{"compound": "Ti6MnGa2", "space_group": "No. 189", "method": "r2SCAN + SOC", "magnetocrystalline anisotropy energy per unit volume [MJ/m³]": -0.047, "magnetocrystalline anisotropy energy [meV per magnetic atom]": -0.042}
{"compound": "Mg5HgBr12", "space_group": "C2/m", "method": "r2SCAN+rVV10", "principal component of the electric field gradient at the mercury site [×10²¹ V/m²]": 2.24, "EFG asymmetry parameter η at the Hg site": 0.01, "magnitude of CQ(Hg) [MHz]": 21.0, "highest zero-field quadrupole resonance frequency of the Hg nuclei [MHz]": 10.5}
{"compound": "VWPt4", "space_group": "No. 123", "method": "r2SCAN + SOC", "magnetocrystalline anisotropy energy per unit volume [MJ/m³]": -1.22, "magnetocrystalline anisotropy energy [meV per magnetic atom]": -0.68}
{"compound": "FeSc(AsO4)2", "space_group": "No. 119", "method": "r2SCAN + SOC", "magnetocrystalline anisotropy energy per unit volume [MJ/m³]": 0.0086, "magnetocrystalline anisotropy energy [meV per magnetic atom]": 0.0072}